First-principles data

Q: What does optB86b-vdW give for Ge2Sb2S5 in P-3m1?
A: The crystal density is 4.47 g/cc, the E_hull (compound itself excluded from the hull) is 86 meV per atom and the DOS(EF) is 0.16 per eV per atom.

Task: estimate the DFT-r2SCAN result for Li2TiF6 in P42/mnm.
Answer: crystal density 3.08 g/cc, E_hull (compound itself excluded from the hull) -52 meV per atom and E_coh per atom 4.96 eV per atom

Task: estimate the r²SCAN+rVV10 result for WMnFe3Ge in Amm2.
Answer: V/N 12.9 Å³/atom

Q: What does PET-OMat, harmonic, on a structure that the potential relaxed and DFT didn't give for InMoN2 in C2/m?
A: The lowest Γ-point optical phonon frequency from a machine-learned potential (negative if imaginary) is 54 1/cm, the maximum phonon frequency at Γ from a machine-learned interatomic potential (no NAC) is 699 1/cm, the MLIP-predicted frequency of the softest cell-doubling mode (negative for an unstable mode) is 21 1/cm, the largest imaginary phonon frequency from a machine-learning potential (given as negative, 0 if none) is 0 1/cm, the highest phonon frequency from a machine-learned interatomic potential is 742 1/cm and the ⟨ωph⟩ (ML potential) is 309 1/cm.

Q: What does DFT-r2SCAN give for a (1 1 0) slab of BaCu2S2 in P21/c?
A: The surface energy per unit area is 0.47 J/m2.

Q: What does r²SCAN+rVV10 give for TaWMn4AlSn in R3m?
A: The E_form is -0.06 eV per atom.

Task: estimate the DFT-r2SCAN result for Ir4Ge3 in I4/mmm.
Answer: crystal density 15.04 g/cc, E_hull (compound itself excluded from the hull) 390 meV per atom, E_coh per atom 5.63 eV per atom and DOS(EF) 0.68 per eV per atom

Task: estimate the r²SCAN+rVV10 result for LuMgTiH7 in P4mm.
Answer: net magnetic moment μ 0.00 μB per atom

Q: What does DFT-r2SCAN give for K2Co2O3 in C2/m?
A: The V/N is 17.2 Å³/atom.

Task: estimate the DFT-r2SCAN result for Ti2VCoZnSi in P4/nmm.
Answer: crystal density 6.02 g/cc, E_hull (compound itself excluded from the hull) 115 meV per atom, E_coh per atom 4.57 eV per atom and DOS(EF) 0.29 per eV per atom

Q: What does r²SCAN+rVV10 give for SnRu2Se4 in P1?
A: The crystal density is 7.78 g/cc, the E_hull (compound itself excluded from the hull) is 80 meV per atom, the E_coh per atom is 4.37 eV per atom and the DOS(EF) is 0.09 per eV per atom.

Task: estimate the DFT-r2SCAN result for ZrIrBi in F-43m.
Answer: crystal density 12.23 g/cc, E_hull (compound itself excluded from the hull) -140 meV per atom and E_coh per atom 5.82 eV per atom

Task: estimate the PBEsol, quasi-harmonic to first order result for La2Be2GeSi in P63mc.
Answer: c-axis coefficient of thermal expansion αc at 300 K calculated with PBEsol 11.1 ppm/K

Q: What does r²SCAN+rVV10 give for TlGaSe2 in Cc?
A: The crystal density is 6.47 g/cc, the E_hull (compound itself excluded from the hull) is -81 meV per atom and the E_coh per atom is 3.37 eV per atom.
As measured, TlGaSe2 (C2/c) has a density of 6.34 g/cm³ (single crystal, 293 K).

Q: What does r²SCAN+U give for HfMoO4 in I41/a?
A: The E_form is -2.93 eV per atom.

Q: What does r²SCAN+rVV10 give for Y2ScNi2Bi5 in P-4m2?
A: The E_hull (compound itself excluded from the hull) is 25 meV per atom and the DOS(EF) is 0.36 per eV per atom.

Q: What does DFT-r2SCAN give for Rb7Mg3Os2Ta2O12F9 in P4/nmm?
A: The G is 86 GPa and the Young's modulus is 209 GPa.

Task: estimate the r²SCANh result for MnScCr2Te6 in P-31m (remark: the magnetic order is undecided).
Answer: maximum atomic magnetic moment μ_max 4.46 Bohr magnetons, magnetisation μ0M 0.45 T and energy gain of the FM state over the most stable alternative spin configuration 34 meV per magnetic atom

Q: What does DFT-r2SCAN give for Sr2AlGeRu2O10 in P2/c?
A: The net magnetic moment μ is 0.00 μB per atom.

Q: What does DFT-r2SCAN give for ZnFe3N4 in P-43m?
A: The maximum atomic magnetic moment μ_max is 3.09 Bohr magnetons, the magnetisation μ0M is 0.00 T, the abs((N_↑ − N_↓)/(N_↑ + N_↓)) at EF is 0.00 % and the energy gain of the FM state over the most stable alternative spin configuration is -330 meV per magnetic atom.

Task: estimate the DFT-r2SCAN result for a (0 1 3) slab of HfFeP in Pnma.
Answer: surface energy per unit area 1.91 J/m2

Task: estimate the DFT-r2SCAN result for NaAsN2 in I-42d.
Answer: E_form -0.10 eV per atom

Q: What does r²SCAN+rVV10 give for CuCo2Se3 in R3m?
A: The E_form is -0.20 eV per atom.

Task: estimate the derived from DFT (r²SCAN) result for Cu2MgSiS4 in Pmn21.
Answer: energy gap Eg of the r²SCAN calculation used as input to G₀W₀ 2.22 eV

Q: What does DFT-r2SCAN give for CuHfVO5 in P-1?
A: The net magnetic moment μ is 0.00 μB per atom.

Task: estimate the r²SCAN+U+rVV10 result for V(AsO4)F in Pna21.
Answer: crystal density 3.24 g/cc and E_hull (compound itself excluded from the hull) 41 meV per atom

Task: estimate the DFT-r2SCAN result for Ba2Sr2MnFeTaWO12 in Cc.
Answer: crystal density 6.99 g/cc, E_hull (compound itself excluded from the hull) 57 meV per atom and E_coh per atom 6.09 eV per atom

Task: estimate the r²SCAN+rVV10 result for Sn4As2Se in I4/mmm.
Answer: crystal density 6.27 g/cc, E_hull (compound itself excluded from the hull) 235 meV per atom, E_coh per atom 3.20 eV per atom and DOS(EF) 0.47 per eV per atom

Task: estimate the DFT-PBEsol result for Li10Rh2H7 in P-3m1.
Answer: crystal density 2.69 g/cc, E_hull (compound itself excluded from the hull) 30 meV per atom and DOS(EF) 0.20 per eV per atom

Q: What does DFT-r2SCAN give for a (0 0 1) slab of Sr4Ru2TeO12 in C2/m?
A: The ionization energy is 4.01 eV.

Task: estimate the r²SCAN+rVV10 result for ScMg3TiSb4 in P21/m.
Answer: maximum atomic magnetic moment μ_max 0.62 Bohr magnetons, magnetisation μ0M 0.00 T, abs((N_↑ − N_↓)/(N_↑ + N_↓)) at EF 0.00 % and energy gain of the FM state over the most stable alternative spin configuration -7 meV per magnetic atom

Task: estimate the r²SCAN+U result for CuNi2CrO6 in P-1 (remark: the magnetic order is undecided).
Answer: maximum atomic magnetic moment μ_max 1.67 Bohr magnetons, magnetisation μ0M 0.17 T and energy gain of the FM state over the most stable alternative spin configuration -52 meV per magnetic atom